{"formula": "Ti5N2", "sg": "C2/c", "xc": "r2SCAN+rVV10", "shear elastic modulus [GPa]": 98, "Young's modulus [GPa]": 250}
{"formula": "RbBiClF3", "sg": "Pbca, no. 61", "xc": "r2SCAN meta-GGA", "density [g/cm³]": 5.31, "decomposition energy ΔE_d (compound minus competing phases) [meV/atom]": 26, "cohesive energy per atom [eV/atom]": 3.63}
{"formula": "Hf3Tc2Ni", "sg": "P4/mmm, no. 123", "xc": "r2SCAN meta-GGA", "enthalpy of formation [eV/atom]": -0.54}
{"formula": "LaGeI", "sg": "P-3m1", "xc": "rev-vdW-DF2", "enthalpy of formation [eV/atom]": -1.15}
{"formula": "TiReB", "sg": "P-62m, no. 189", "xc": "r2SCAN meta-GGA", "mean atomic volume [Å3/atom]": 12.0}
{"formula": "Y15Ag16SbSe32", "sg": "P1", "xc": "HSE06 hybrid DFT", "density [g/cm³]": 5.90, "decomposition energy ΔE_d (compound minus competing phases) [meV/atom]": 11}
{"formula": "ZrNb5C6", "sg": "C2/m, no. 12", "case": "non-spin-polarized", "xc": "r2SCAN meta-GGA", "mean atomic volume [Å3/atom]": 11.5}
{"formula": "ScCoB2", "sg": "Pnma, no. 62", "case": "face: (0 1 0), rich: B", "xc": "r2SCAN meta-GGA", "surface energy of the most stable (010) termination in the B-rich limit [J m⁻²]": 2.65}
{"formula": "TaPt6Zn", "sg": "P4/mmm, no. 123", "xc": "r2SCAN meta-GGA", "density [g/cm³]": 19.38, "decomposition energy ΔE_d (compound minus competing phases) [meV/atom]": -46, "cohesive energy per atom [eV/atom]": 6.09, "DOS at E_F [per eV per atom]": 0.50}
{"formula": "MgMnO3", "sg": "R-3", "case": "neutral Mn vacancy", "xc": "r2SCAN+U with the RPA's correction", "RPA-corrected E_f(V_Mn) [eV]": 11.28}
{"formula": "Pd3Hg", "sg": "I4/mmm, no. 139", "xc": "r2SCAN meta-GGA", "theoretical bandgap [eV]": 0.00}
{"formula": "MoGeSi", "sg": "I4mm, no. 107", "xc": "r2SCAN meta-GGA", "B_0 [GPa]": 196}
{"formula": "Ag8Zn16GaAl7O32", "sg": "I-42m, no. 121", "xc": "r2SCANh", "theoretical bandgap [eV]": 1.59}
{"formula": "cubic perovskite PTO", "xc": "derived from a search for surface states (r2SCAN)", "remark": "the crystal distorts in a learned potential", "surface band gap as a percentage of the bulk gap at the semi-local level [%]": 99}
{"formula": "Ni3S8", "sg": "R-3, no. 148", "xc": "r2SCAN+rVV10", "particle elongation (Gibbs–Wulff construction)": 1, "particle flatness (Wulff model)": 1, "percentage of total facet area from the dominant form in the equilibrium morphology [%]": 65, "area-weighted mean surface energy from the Wulff construction [J m⁻²]": 0.662, "nanoparticle formation energy (size 5 nm) [eV/atom]": -0.243, "sphericity (Wulff construction)": 0.91}
{"formula": "ordered Mg0.5Hg0.5Te", "sg": "P-4m2, no. 115", "xc": "r2SCAN+rVV10", "shear elastic modulus [GPa]": 13, "Young's modulus [GPa]": 35}